Computed values

compound & case & theory & remark & result \\
\hline
amorphous hydrogenated silicon with 10 at.% hydrogen content (simulated as H₁₂Si₁₀₈) & reaction Si-H + H2 → Si-H + H2 of one molecule with one Si-H bond, at one 1.49 Å bond picked for a low transition state, with the attacked Si bonded to 2 H and 2 Si, and the leaving H to 1 Si & transition-state theory on r²SCAN+rVV10 & not checked against measurements; a learned potential made the glass; other bonds change too; some cells of the glass have a lower form; may be several orders of magnitude too high; the highest of 2 saddles; rough, as the saddle's unstable mode wasn't resolved; a higher saddle may lie on the way; no tunnelling or back reaction & reaction rate per bond at 25 °C in equilibrium with a gas reservoir at 1 bar (log10 of the value in s⁻¹) -25.9 \\
SiO₂ (amorphous, dried, strained exposed Si, 1.4 free OH/nm²) & Si2H6 adsorbed, 1.45 nm² supercell, gas pressure 10 Pa & transition-state theory on r²SCAN+rVV10 & not checked against measurements; a lower, reacted state exists; one patch of a glass that a learned potential made; the slab has a lower form & log10 of the equilibrium fractional coverage of the molecular (non-dissociated) precursor state at 250 °C, ignoring its reactions -7.4 \\